Simulation summary

the reaction Mo((CH3)3CN)2(N(CH3)2)2* → Mo((CH3)3CN)(N(CH3)2)2* + (CH3)3CN* on Mo(111) was studied in harmonic transition-state theory on rev-vdW-DF2 (remark: this method missed its lab check on barriers), where its lg(k$_{fwd}$/s⁻¹) at 200 °C equals 10.9, its lg(k$_{fwd}$/s⁻¹) at 300 °C equals 11.2, its lg(k$_{fwd}$/s⁻¹) at 400 °C equals 11.5, its log₁₀(k_−1/s⁻¹), reverse step, per site with θ = 1 for each reacting adsorbate, T = 300 °C equals -5.7 and its log10 of the reactive sticking coefficient at 300 °C equals 0.0. the reaction Al(acac)(CH3)* → Al(acac)* + CH3* on Ru(0001) (acac: acetylacetonate) was studied in harmonic transition-state theory on optB88-vdW//rev-vdW-DF2 (remark: the same calculation in rev-vdW-DF2 missed its lab check on barriers), where its lg(k$_{fwd}$/s⁻¹) at 200 °C equals 3.4, its lg(k$_{fwd}$/s⁻¹) at 300 °C equals 5.0, its lg(k$_{fwd}$/s⁻¹) at 400 °C equals 6.1 and its log₁₀(k_−1/s⁻¹), reverse step, per site with θ = 1 for each reacting adsorbate, T = 300 °C equals 8.5. the reaction cyclo[C(CHCH2)CHCHCHCH]* → cyclo[C(CHCH)CHCHCHCH]* + H* on Ir(211) was studied in harmonic transition-state theory on RPBE//rev-vdW-DF2, where its lg(k$_{fwd}$/s⁻¹) at 200 °C equals 5.0, its lg(k$_{fwd}$/s⁻¹) at 300 °C equals 6.4, its lg(k$_{fwd}$/s⁻¹) at 400 °C equals 7.4 and its log₁₀(k_−1/s⁻¹), reverse step, per site with θ = 1 for each reacting adsorbate, T = 300 °C equals 8.1.